{"compound": "LaRhAl₄Si₂", "space_group": "P4/mmm", "system": "neutral Rh monovacancy, supercell of 32 atoms", "method": "HISS+SOC", "density of states N(E) averaged over approximately EF ± 0.4 eV [states/eV per atom]": 0.276}
{"compound": "La₂FePdO₆", "space_group": "R3̄", "system": "neutral La monovacancy, supercell of 30 atoms", "method": "HSE", "remark": "not the ground state", "density of states N(E) averaged over approximately EF ± 0.4 eV [states/eV per atom]": 0.000, "total spin moment per cell [μB]": 15, "max. atomic spin moment ms [μB]": 4.070}
{"compound": "Sn2Si5C", "space_group": "Pm", "system": "neutral Sn-on-Si antisite (site 4 of 5), 32-atom cell", "method": "HSE", "density of states N(E) averaged over approximately EF ± 0.4 eV [states/eV per atom]": 0.176}
{"compound": "ordered Fe₅Ga₀.₅Al₂.₅", "space_group": "C2", "method": "r²SCAN+rVV10", "remark": "doubtful: the cell's symmetry or starting geometry may have kept it from a lower structure", "density of states N(E) averaged over approximately EF ± 0.4 eV [states/eV per atom]": 0.533, "spin polarisation of the electronic states near the Fermi level [%]": -49.33, "max. atomic spin moment ms [μB]": 2.713}
{"compound": "ordered HfSe₁.₇₅Te₀.₂₅", "space_group": "P3m1", "system": "neutral Hf monovacancy (site 4 of 4), supercell of 36 atoms", "method": "optB88-vdW", "density of states N(E) averaged over approximately EF ± 0.4 eV [states/eV per atom]": 0.326}
{"compound": "Y₂Pt₃PdGa₄", "space_group": "C222", "system": "substitutional Al on the Ga site (site 2 of 3), substituted fraction x = 1/12", "method": "r²SCAN", "density of states N(E) averaged over approximately EF ± 0.4 eV [states/eV per atom]": 0.513}
{"compound": "Ta2ZnCl6", "space_group": "C2/m", "method": "HSE06+D3(BJ)", "remark": "doubtful: the average over energy may be far from the value at the Fermi level itself, and can even change the other way", "density of states N(E) averaged over approximately EF ± 0.4 eV [states/eV per atom]": 0.141}
{"compound": "Pd₃Se₄", "space_group": "R3̄m", "system": "neutral Se monovacancy (site 1 of 2), supercell of 28 atoms", "method": "DFT-LDA", "density of states N(E) averaged over approximately EF ± 0.4 eV [states/eV per atom]": 0.493}
{"compound": "Mn6Al11Tl", "space_group": "P-1", "system": "far pair", "method": "GGA-PBEsol", "remark": "not the ground state", "density of states N(E) averaged over approximately EF ± 0.4 eV [states/eV per atom]": 0.550, "spin polarisation of the electronic states near the Fermi level [%]": -32.47, "total spin moment per cell [μB]": 20.44, "max. atomic spin moment ms [μB]": 1.994, "binding energy Eb of the defect pair (negative for attraction) [eV]": -0.054}
{"compound": "Si2C", "space_group": "I-4m2", "system": "As substituting for Si (next to 4 C), 1 in 20", "method": "GGA-PBEsol", "density of states N(E) averaged over approximately EF ± 0.4 eV [states/eV per atom]": 0.223}
{"compound": "Pd₆SnBi₂", "space_group": "Cm", "system": "substitutional Ga on the Sn site, substituted fraction x = 1/4", "method": "r²SCAN", "density of states N(E) averaged over approximately EF ± 0.4 eV [states/eV per atom]": 0.381}
{"compound": "TaNb9C5", "space_group": "P3m1", "system": "Si substituting for C (site 5 of 5), 6.67% Si", "method": "r²SCAN", "density of states N(E) averaged over approximately EF ± 0.4 eV [states/eV per atom]": 0.426}